ruthenium monosilicide (RuSi) (Pm-3m), freestanding (111) thin film (t = 1.09 nm), 13-layer slab, Si-terminated on both sides; RPBE on rescaled r2SCAN geometries; density of states at the Fermi level: 0.198 states/(eV atom)
PtAl (P2_13), free-standing wire, 1.2 nm across and running along [110],, 54-atom Al27Pt27 repeat unit; RPBE on rescaled r2SCAN geometries; density of states at the Fermi level: 0.396 states/(eV atom)